Calculated properties

compound  system  theory  remark  result
amorphous In-Zn oxide (In:Zn = 1:2)  H on metal at an O vacancy holding two H (charge +2)  LAK on r2SCAN geometries  such values missed their lab check, which had only other elements; a learned potential made the glass  ²H quadrupole coupling e²qQ/h (C_Q), average magnitude over 7 sites 0.047 MHz; ²H quadrupole coupling e²qQ/h (C_Q), smallest magnitude among 7 sites 0.032 MHz; unsigned quadrupolar coupling C_Q of the ²H nucleus, greatest value among 7 sites 0.060 MHz; 1σ width of the distribution of ²H quadrupolar coupling (C_Q) magnitudes over 7 sites 0.009 MHz
amorphous SiOCN with 11% H (modelled as Si40O40N18C10H14)  reaction Si-O + CH3OH → Si-OCH3 + H-O of one molecule with one Si-O bond, at one 1.64 Å bond picked as typical, with the attacked Si bonded to 2 O and 2 C, and the leaving O to 2 Si at an angle of 120° to the bond  r2SCAN+rVV10  the glass is a bond-switching model; other bonds change too; the attacked bond doesn't fully break  ZPE correction to the TS energy (relative to the gas-phase molecule and the empty glass) 0.06 eV; zero-point contribution to the energy of reaction (referenced to the isolated molecule and pristine glass) 0.12 eV
Si(GeH<sub>3</sub>)<sub>3</sub>–OH + H<sub>3</sub>O⁺(aq) (Si–O acid hydrolysis, SiGe cluster model)  extra explicit waters: 3, etchant: 1 M, mechanism: associative  PBE0-D3(BJ)/SMD//B3LYP-D4  this method missed its lab check; probably too high, as the hydronium must stay beside the bond  Gibbs free energy of association of the separated reactants into the reactant complex at 25 °C 24.3 kJ/mol; relative Gibbs energy of the intermediate adduct (25 °C, separated reactants taken as zero) 67.4 kJ/mol; product-complex free energy at 25 °C, referenced to the free reactants 20.4 kJ/mol
dissociative attachment of an electron to an isolated WF<sub>6</sub>(thf) molecule to give WF<sub>5</sub>(thf) and an atomic fluorine anion  thf: tetrahydrofuran  PBE0-D3(BJ)//ωB97X-D3(BJ)  not checked against measurements  reaction threshold energy from thermochemistry at 0 K 0.48 eV
H-covered InN(0001)  reaction N2H4(g) + H* → N2H3* + H2(g) (exchange with a surface group; the molecule's H atom bonds to the surface group's H atom, and the rest of the molecule stays on the surface) at a surface In atom, H on three top atoms in four, 1.30 nm² cell  rev-vdW-DF2//r2SCAN+rVV10  not checked against measurements; other bonds change too  surface reaction barrier from the adsorbed reactant, E<sub>act</sub> 0.79 eV; transition state energy with respect to the isolated reactants -0.92 eV; reverse barrier (from the adsorbed state) 0.67 eV; effective energy barrier including the desorption step (largest climb from any state to any later state) 0.79 eV
hydroxylated β-Ga<sub>2</sub>O<sub>3</sub>(010) surface with 5.8 terminal and 5.8 bridging OH groups per nm²  surface O atom (bonded to 2 H and Ga; donating an H bond to Cl; 0.2 Å below the adsorbate-free surface's top heavy atom) beside reacted HCl (split into Cl (on Ga) and H (on O)), adsorbed at an areal density of 0.73/nm²  r2SCAN+rVV10  other products may be lower  min. O-H bond distance 0.97 Å; longest O-H bond distance 0.99 Å; O–Ga bond length 2.05 Å; H···Cl distance of the donated hydrogen bond 2.22 Å
hydroxylated monoclinic ZrO<sub>2</sub>(-111) surface (4.5 bridging OH/nm²)  surface O atom (bonded to H and Zr, and to Hf of the adsorbate; 0.9 Å above the adsorbate-free surface's top heavy atom) beside intact adsorbed Hf(OMe)4, adsorbed at an areal density of 0.75/nm²  r2SCAN+rVV10  a bond of the surface opens  O–H bond length 0.96 Å; O–Zr bond length 2.17 Å; oxygen–hafnium bond distance to the adsorbate 2.20 Å
GaN(10-10), with one F on each top Ga and one H on each top N  etch step *Ga + *NH + HF(g) + H2O(g) → *Ga-F + *NH-H + H2O(g) (HF splitting its H-F bond over Ga and NH, with H2O as the proton's relay), 0.99 nm² cell  r2SCAN+rVV10  the product has a lower form  newly formed Ga–F bond distance in the product state 1.83 Å; newly formed N–H bond distance in the product state 1.03 Å